First-principles data

hexagonal Ga2S3 (P61, No. 169), substitutional Sb on the S site (site 1 of 3), substituted fraction x = 1/18
functional: HSE06
computed maximum gap around the Fermi energy: 0.877 eV
computed highest occupied to lowest unoccupied eigenvalue gap: 0.504 eV
total magnetic moment per cell: 1 μB
maximum atom-resolved spin moment: 0.295 μB
measured: undoped Ga2S3 (α, monoclinic, Cc): optical gap = 3.44 eV